Calculated properties

DFT-r2SCAN run on BiAsSe3, neutral As antisite on the Se site (next to 3 As and 3 Bi) in a sheet, 45-atom host supercell finished: E_vac − E_F = 5.8 eV
DFT-HSE06 run on wolframite-type NbInO4 finished: computed widest gap in the density of states around E_F = 4.806 eV, computed energy of the lowest unoccupied state relative to the highest occupied state = 4.806 eV